When an O atom (in a molecule with no bond to the surface; bonded to C and Hf; accepting an H bond from O) of intact adsorbed Hf(MeCp)2Me(OMe) on hydroxylated α-Al2O3(0001), with 15.3 bridging OH per nm² (coverage 0.73 per nm²) is calculated with PBEsol ΔSCF on r2SCAN+rVV10 geometries (remark: not checked against measurements), the core-level O 1s binding-energy shift (relative to O bonded to C and Hf in gaseous Hf(MeCp)2Me(OMe)) is -0.90 eV.
When an O atom (neighbours Zn at 1.89 Å (which has 4 O), In at 2.07 Å (5 O), In at 2.14 Å (5 O), In at 2.34 Å (4 O); 2.79 Å from the defect) at an O vacancy (charge 0; the missing O was bonded to 3 In; nearest metals In at 1.5 Å, In at 1.9 Å, In at 2.7 Å, In at 2.8 Å and Zn at 2.9 Å) in amorphous ternary oxide containing indium and zinc in a mole ratio of 5 to 1 is calculated with LAK ΔSCF on r2SCAN geometries (remark: not checked against measurements; a learned potential made the glass), the core-level O 1s binding-energy shift (relative to its element's mean in the defect-free film) is 0.31 eV.
We ran HSE06 ΔSCF on an O atom (bonded to 3 Al at 1.78 to 1.93 Å; 4.3 Å from the defect's centre; 5.1 Å into the amorphous Al2O3 from the other interface) at an O vacancy (charge +2; 4.2 Å into the amorphous Al2O3 from the interface) in a stack of amorphous HfO2 on an amorphous Al2O3 substrate (remark: atoms' shifts narrowly missed their lab check; one small model of the interface; includes a wider rearrangement of the stack) and found that its core-level O 1s binding-energy shift (relative to the mean line inside the amorphous Al2O3 without the defect) is 0.96 eV.
We ran HSE06 ΔSCF on r2SCAN geometries on Na on Mg's site next to a vacancy of O in MgO (Fm-3m) (charge +1, atom: O with 5 Mg at 2.01 to 2.09 Å and 1 Na at 2.17 Å, 2.2 Å from the defect) (remark: such values missed their lab check) and found that its core-level O 1s binding-energy shift (relative to the perfect crystal) is -0.14 eV.
When an O atom (bonded to 3 La at 2.26 to 2.37 Å; 3.8 Å from the defect's centre; 6.2 Å into the amorphous La2O3 from the interface) at an O vacancy (charge +1; spin moment 1 μB; 3.5 Å into the amorphous La2O3 from the interface) in a stack of amorphous La2O3 on an amorphous HfO2 substrate is calculated with HSE06 ΔSCF (remark: atoms' shifts narrowly missed their lab check; one small model of the interface; the mean of any spin-split line), the core-level O 1s binding-energy shift (relative to the mean line inside the amorphous La2O3 without the defect) is -0.17 eV.
We ran HSE06 ΔSCF on an O atom (bonded to 2 Si at 1.59 Å with an angle of 164°; 5.7 Å from the defect's centre; 5.9 Å into the amorphous SiO2 from the other interface) at interstitial H (charge +1; 4.8 Å into the amorphous SiO2 from the interface) in a stack of 1.5% biaxially compressed SiO2/Si(001) (remark: atoms' shifts narrowly missed their lab check; one small model of the interface) and found that its core-level O 1s binding-energy shift (relative to the same atom without the defect) is 0.59 eV.
When a hydroxyl's O at interstitial H (charge -1; with two electrons trapped on metals) in amorphous mixed oxide of indium, gallium and zinc in the atomic proportions 5:1:6 is calculated with HSE06 ΔSCF on r2SCAN geometries (remark: a learned potential made the glass; without the cell's charged background, about 0.2 eV higher per unit of positive charge; most sites may ionize in a larger cell; some sites aren't minima in HSE06; most sites include a lasting rearrangement of the glass; most sites are probably less stable than at charge +1), the core-level O 1s binding-energy shift (relative to its element's mean in the defect-free film, mean over the 7 sites where it's bonded to 1 In and 2 Zn) is 1.52 eV.
We ran LAK ΔSCF on r2SCAN geometries on an O atom (neighbours Ga at 1.89 Å (which has 4 O), In at 2.08 Å (6 O), In at 2.12 Å (6 O); 3.74 Å from the defect) at interstitial H (charge -1; as H on metal; nearest metals Ga at 1.9 Å, Ga at 2.0 Å, In at 2.0 Å, Zn at 2.6 Å and In at 3.3 Å) in amorphous In-Ga-Zn oxide (In:Ga:Zn = 2:3:1) (remark: not checked against measurements; a learned potential made the glass; usually not the lowest form at this charge; without the cell's charged background, about 0.2 eV higher per unit of positive charge) and found that its core-level O 1s binding-energy shift (relative to its element's mean in the defect-free film) is -0.05 eV.
We ran HSE06 ΔSCF on r2SCAN geometries on a complex of Nb incorporated on the Zr sublattice and Sc incorporated on the Zr sublattice (Nb(Zr)–Sc(Zr)) in baddeleyite (zirconium(IV) oxide) (charge 0, atom: O with 1 Nb at 1.88 Å, 1 Sc at 2.17 Å and 1 Zr at 2.22 Å, 1.9 Å from the defect) (remark: such values missed their lab check) and found that its core-level O 1s binding-energy shift (relative to the same site in the perfect crystal) is 0.42 eV and its core-level O 1s binding-energy shift (relative to the mean over O's sites in the perfect crystal) is 0.17 eV.
We ran HSE06 ΔSCF on r2SCAN+rVV10 geometries on an O atom (bonded to Ru) of intact adsorbed RuO4 on clean hexagonal La2O3(0001) (at a coverage of 0.83/nm²) (remark: its lab check passed, but had no case like this; the substrate's O line converged slowly; a little less sure, as it converged slowly) and found that its core-level O 1s binding-energy shift (relative to the substrate's own line) is 2.17 eV.
We ran PBEsol ΔSCF on r2SCAN+rVV10 geometries on an O atom (in OH; bonded to H, and to Ti of the surface) of the adsorbed product of the step H2O → OH* + H* (H2O dissociates at a bond to H) on bare, unpassivated (100) TiN (at a coverage of 0.86/nm²) (remark: not checked against measurements; the product may have lower forms) and found that its core-level O 1s binding-energy shift (relative to O bonded to 2 H in gaseous H2O, after adding the adsorbate-free surface's work function) is -6.34 eV.
When an O atom (neighbours Ga at 1.85 Å (which has 4 O), Ga at 1.97 Å (5 O), In at 2.07 Å (4 O)) in amorphous In-Ga oxide (In:Ga = 1:5) (defect-free, quenched sample 7) is calculated with LAK ΔSCF on r2SCAN geometries (remark: not checked against measurements; a learned potential made the glass), the core-level O 1s binding-energy shift (relative to its element's mean in the defect-free film) is 0.24 eV.
We ran HSE06 ΔSCF on an O atom (bonded to 2 Si at 1.72 to 1.80 Å and 1 Ga at 1.96 Å; 0.8 Å from the defect's centre; 1.4 Å into the amorphous SiO2 from the interface at the N face (000-1) of GaN) at an O vacancy (charge +2; 1.7 Å into the amorphous SiO2 from the interface at the N face (000-1) of GaN) in a stack of SiO2 on the polar planes of GaN (remark: atoms' shifts narrowly missed their lab check; one small model of the interface; atoms move off their sites) and found that its core-level O 1s binding-energy shift (relative to the mean line inside the amorphous SiO2 without the defect) is 2.43 eV.
We ran HSE06 ΔSCF on r2SCAN geometries on an O atom (neighbours In at 2.05 Å (which has 5 O), In at 2.06 Å (5 O), In at 2.16 Å (6 O); 2.6 Å from the defect) at an O vacancy (charge +2; the missing O was bonded to 4 In; nearest metals In at 2.3 Å, In at 2.4 Å, In at 2.5 Å, In at 2.8 Å and In at 3.0 Å) in amorphous In-Ga oxide (In:Ga = 2:1) (remark: not checked against measurements; a learned potential made the glass; without the cell's charged background, about 0.2 eV higher per unit of positive charge) and found that its core-level O 1s binding-energy shift (relative to its element's mean in the defect-free film) is 0.70 eV.
We ran LAK ΔSCF on r2SCAN geometries on an O atom (neighbours Ga at 1.82 Å (which has 4 O), Zn at 1.92 Å (4 O), Zn at 1.94 Å (5 O); 2.74 Å from the defect) at interstitial H (charge -1; as H on metal; nearest metals Ga at 1.6 Å, Ga at 2.7 Å, Zn at 2.8 Å, Zn at 3.0 Å and Ga at 3.0 Å) in amorphous ternary oxide containing gallium and zinc in a mole ratio of 2 to 1 (remark: not checked against measurements; a learned potential made the glass; usually not the lowest form at this charge; includes a lasting rearrangement of the glass; without the cell's charged background, about 0.2 eV higher per unit of positive charge) and found that its core-level O 1s binding-energy shift (relative to its element's mean in the defect-free film) is -0.91 eV.
When an O atom (bonded to 1 Hf at 2.09 Å and 3 In at 2.22 to 2.39 Å; 2.3 Å from the defect's centre; 2.1 Å into the amorphous In2O3 from the interface) at an O vacancy (charge +2; 2.6 Å into the amorphous In2O3 from the interface) in a stack of amorphous HfO2 on amorphous In2O3 is calculated with PBEsol ΔSCF on HSE06 geometries (remark: atoms' shifts narrowly missed their lab check; one small model of the interface; includes a wider rearrangement of the stack), the core-level O 1s binding-energy shift (relative to the same atom without the defect) is 0.25 eV, the initial-state part of the O 1s shift (relative to the same atom without the defect) is 0.51 eV and the final-state (screening) part of the O 1s shift (relative to the same atom without the defect) is -0.26 eV.
When an O atom (bonded to 3 Al at 1.83 to 2.03 Å; 1.4 Å from the defect's centre; 2.4 Å into the amorphous Al2O3 from the interface at the N face (000-1) of Al0.25Ga0.75N) at an O vacancy (charge +2; 1.7 Å into the amorphous Al2O3 from the interface at the N face (000-1) of Al0.25Ga0.75N) in a stack of Al2O3 on (0001) Al0.25Ga0.75N is calculated with PBEsol ΔSCF on HSE06 geometries (remark: atoms' shifts narrowly missed their lab check; one small model of the interface; the glass has partly ordered; includes a wider rearrangement of the stack), the core-level O 1s binding-energy shift (relative to the same atom without the defect) is 1.34 eV, the initial-state part of the O 1s shift (relative to the same atom without the defect) is 1.95 eV and the final-state (screening) part of the O 1s shift (relative to the same atom without the defect) is -0.61 eV.
When an O atom (bonded to 2 Ga at 1.85 to 1.86 Å and 1 Zn at 2.14 Å; 3.2 Å from the defect's centre; 3.5 Å into the amorphous InGaZnO4 from the interface) at an O vacancy with added S (charge 0; 0.7 Å into the amorphous InGaZnO4 from the interface) in a stack of amorphous SiO2 on an amorphous InGaZnO4 substrate is calculated with HSE06 ΔSCF (remark: atoms' shifts narrowly missed their lab check; one small model of the interface), the core-level O 1s binding-energy shift (relative to the same atom without the defect) is -0.08 eV.
When an O atom (neighbours Ga at 1.86 Å (which has 4 O), Ga at 1.92 Å (3 O), Ga at 1.92 Å (5 O); 3.08 Å from the defect) at an O vacancy holding one H (charge -1; as H on metal; the missing O was bonded to 3 Ga; nearest metals Ga at 1.5 Å, Ga at 1.8 Å, Ga at 2.2 Å, Ga at 3.3 Å and Ga at 3.4 Å) in Ga2O3 with an amorphous structure is calculated with LAK ΔSCF on r2SCAN geometries (remark: not checked against measurements; a learned potential made the glass; metals trap two of the electrons; without the cell's charged background, about 0.2 eV higher per unit of positive charge), the core-level O 1s binding-energy shift (relative to its element's mean in the defect-free film) is -0.29 eV.
When an O atom (neighbours Ga at 1.84 Å (which has 4 O), Zn at 1.98 Å (4 O), Zn at 2.09 Å (4 O), Zn at 2.16 Å (4 O)) in amorphous mixed oxide of indium, gallium and zinc in the atomic proportions 1:4:1 (quenched sample no. 8, free of defects) is calculated with LAK ΔSCF on r2SCAN geometries (remark: not checked against measurements; a learned potential made the glass), the core-level O 1s binding-energy shift (relative to its element's mean in the defect-free film) is 0.02 eV.
When a complex of Ti incorporated on the Hf sublattice and the F interstitial (Ti(Hf)–F(i)) in monoclinic hafnium(IV) oxide (P21/c, No. 14) (charge -1, atom: O with 3 Hf at 2.10 to 2.19 Å and 1 Ti at 2.49 Å, 2.5 Å from the defect) is calculated with r2SCAN ΔSCF (remark: such values missed their lab check), the core-level O 1s binding-energy shift (relative to the same site in the perfect crystal) is -0.57 eV, the core-level O 1s binding-energy shift (relative to the mean over O's sites in the perfect crystal) is -0.32 eV, the initial-state part of the O 1s shift (relative to the same site in the perfect crystal) is -0.47 eV and the final-state (screening) part of the O 1s shift (relative to the same site in the perfect crystal) is -0.10 eV.
When a random atom in amorphous In-Zn oxide (In:Zn = 1:1) (defect-free) is calculated with r2SCAN ΔSCF (remark: not checked against measurements; a learned potential made the glass), the core-level O 1s binding-energy shift (relative to its element's mean in the defect-free film, mean over 56 sites) is -0.01 eV, the core-level O 1s binding-energy shift (relative to its element's mean in the defect-free film, lowest of 56 sites) is -0.44 eV, the core-level O 1s binding-energy shift (relative to its element's mean in the defect-free film, highest of 56 sites) is 0.49 eV, the scatter (1σ) of the core-level O 1s binding-energy shift (over 56 sites) is 0.26 eV, the core-level O 1s binding-energy shift (relative to its element's mean in the defect-free film, mean over the 3 sites where it's bonded to 2 In and 1 Zn) is -0.23 eV and the core-level O 1s binding-energy shift (relative to its element's mean in the defect-free film, mean over the 20 sites where it's bonded to 2 In and 2 Zn) is 0.12 eV.
When an O atom (neighbours Ga at 1.87 Å (which has 4 O), Zn at 2.00 Å (4 O), In at 2.04 Å (4 O); 2.48 Å from the defect) at an O vacancy (charge +2; the missing O was bonded to 1 In, 1 Ga and 1 Zn; nearest metals In at 2.2 Å, Ga at 2.3 Å, Zn at 2.4 Å, Zn at 3.2 Å and Zn at 3.3 Å) in amorphous mixed oxide of indium, gallium and zinc in the atomic proportions 1:1:2 is calculated with r2SCAN ΔSCF (remark: not checked against measurements; a learned potential made the glass; without the cell's charged background, about 0.2 eV higher per unit of positive charge), the core-level O 1s binding-energy shift (relative to its element's mean in the defect-free film) is 0.38 eV.
When an O atom (neighbours Ga at 1.82 Å (which has 5 O), In at 2.19 Å (5 O), In at 2.23 Å (6 O), In at 2.58 Å (7 O); 2.36 Å from the defect) at an O vacancy with one H 2.4 Å away (charge -1; as H on metal; the missing O was bonded to 1 In and 2 Ga; the metals nearest to the vacant site are Ga at 1.3 Å, In at 1.9 Å, Ga at 2.2 Å, Ga at 3.6 Å and In at 3.6 Å) in amorphous In-Ga oxide (In:Ga = 1:1) is calculated with LAK ΔSCF on r2SCAN geometries (remark: not checked against measurements; a learned potential made the glass; metals trap two of the electrons, and in HSE06 such forms are almost never as stable as charge +1; without the cell's charged background, about 0.2 eV higher per unit of positive charge), the core-level O 1s binding-energy shift (relative to its element's mean in the defect-free film) is -0.77 eV.
We ran HSE06 ΔSCF on an O atom (bonded to 2 Si at 1.62 to 1.65 Å with an angle of 150°; 3.2 Å from the defect's centre; 0.7 Å into the amorphous SiO2 from the interface) at a Si dangling bond (backed by three O) (charge 0; spin moment 1 μB; 3.2 Å into the amorphous SiO2 from the interface) in a stack of SiO2 on (001)-oriented Si0.5Ge0.5 strained to match the silicon lattice (remark: atoms' shifts narrowly missed their lab check; one small model of the interface; the alloy is an ordered stand-in; the mean of any spin-split line) and found that its core-level O 1s binding-energy shift (relative to the same atom without the defect) is -0.01 eV.
We ran HSE06 ΔSCF on r2SCAN geometries on a hydroxyl's O at an O vacancy holding two H (charge +2) in amorphous mixed oxide of indium, gallium and zinc in the atomic proportions 2:1:3 (remark: a learned potential made the glass; without the cell's charged background, about 0.2 eV higher per unit of positive charge; some sites include a lasting rearrangement of the glass) and found that its core-level O 1s binding-energy shift (relative to its element's mean in the defect-free film, mean over 7 sites) is 1.55 eV, its core-level O 1s binding-energy shift (relative to its element's mean in the defect-free film, lowest of 7 sites) is 1.11 eV and its core-level O 1s binding-energy shift (relative to its element's mean in the defect-free film, highest of 7 sites) is 2.03 eV.
When an O atom (in C3H10AlN2O; bonded to C and Al; accepting 2 H bonds from N) of the adsorbed product of the step N-AlMe(OiPr)* + N2H4 → N-Al(OiPr)(NHNH2)* + CH4 (earlier: AlMe2(OiPr) monomer binds at N-H and loses Me as CH4) on AlN (10-10) face with all top aluminum sites singly occupied by NH2 and all top nitrogen sites singly occupied by hydrogen (at a coverage of 1.08/nm²) is calculated with r2SCAN ΔSCF on r2SCAN+rVV10 geometries (remark: not checked against measurements; the product may have lower forms), the core-level O 1s binding-energy shift (relative to O bonded to C and Al in gaseous AlMe2(OiPr)) is -1.62 eV, the initial-state part of the O 1s shift (relative to O bonded to C and Al in gaseous AlMe2(OiPr)) is -0.46 eV and the final-state (screening) part of the O 1s shift (relative to O bonded to C and Al in gaseous AlMe2(OiPr)) is -1.16 eV.
When an O atom (bonded to 3 Hf at 2.03 to 2.16 Å; 0.5 Å from the defect's centre; 3.7 Å into the monoclinic HfO2(010) from the electrode's outer plane) at an O vacancy (4.1 Å into the monoclinic HfO2(010) from the electrode's outer plane) in a stack of Pt(111)/m-HfO2(010)/Pt(111) MIM stack is calculated with r2SCAN ΔSCF (remark: atoms' shifts narrowly missed their lab check; one small model of the interface; atoms move off their sites; the defect has rebonded away from its first site; the shift's zero is unsure by a few tenths of an eV), the core-level O 1s binding-energy shift (relative to the mean line 3 to 5.5 Å from the metal in the monoclinic HfO2(010) without the defect) is 0.10 eV.
We ran LAK ΔSCF on r2SCAN geometries on an O atom (neighbours Ga at 1.87 Å (which has 5 O), Ga at 1.92 Å (4 O), In at 2.33 Å (6 O), In at 2.45 Å (6 O); 1.84 Å from the defect) at an O vacancy (charge +2; the missing O was bonded to 3 In and 1 Ga; nearest metals In at 2.1 Å, Ga at 2.4 Å, In at 2.5 Å, In at 2.7 Å and Ga at 3.3 Å) in amorphous In-Ga oxide (In:Ga = 3:1) (remark: not checked against measurements; a learned potential made the glass; without the cell's charged background, about 0.2 eV higher per unit of positive charge) and found that its core-level O 1s binding-energy shift (relative to its element's mean in the defect-free film) is 0.57 eV.
We ran PBEsol ΔSCF on r2SCAN geometries on an O atom (bonded to 3 Hf at 2.07 to 2.16 Å; 4.0 Å from the defect's centre; 4.4 Å into the monoclinic HfO2(010) from the electrode's outer plane) at C on O's site (1.4 Å outside the electrode's outer plane) in a stack of W(110)/m-HfO2(010)/W(110) MIM stack (remark: atoms' shifts narrowly missed their lab check; one small model of the interface; atoms move off their sites) and found that its core-level O 1s binding-energy shift (relative to the same atom without the defect) is -0.13 eV, its initial-state part of the O 1s shift (relative to the same atom without the defect) is -0.13 eV and its final-state (screening) part of the O 1s shift (relative to the same atom without the defect) is 0.00 eV.
We ran HSE06 ΔSCF on r2SCAN geometries on a complex of Ge incorporated on the Y sublattice and Si incorporated on the Y sublattice (Ge(Y)–Si(Y)) in bixbyite yttrium sesquioxide (charge +2, on the Y site with 6 O at 2.25 to 2.33 Å, atom: O with 1 Ge at 1.78 Å and 2 Y at 2.36 to 2.39 Å, 1.8 Å from the defect) (remark: such values missed their lab check) and found that its core-level O 1s binding-energy shift (relative to the perfect crystal) is 1.13 eV.
When an O atom (bonded to 1 Si at 1.58 Å and 1 Hf at 2.06 Å with an angle of 98°; 5.4 Å from the defect's centre; 0.6 Å into the amorphous SiO2 from the interface) at an O vacancy with added H (charge -1; 0.3 Å into the amorphous SiO2 from the interface) in a stack of orthorhombic Hf0.5Zr0.5O2(100) on amorphous SiO2 is calculated with PBEsol ΔSCF on HSE06 geometries (remark: atoms' shifts narrowly missed their lab check; one small model of the interface; the alloy is an ordered stand-in; atoms move off their sites), the core-level O 1s binding-energy shift (relative to the same atom without the defect) is -0.16 eV, the initial-state part of the O 1s shift (relative to the same atom without the defect) is -0.18 eV and the final-state (screening) part of the O 1s shift (relative to the same atom without the defect) is 0.02 eV.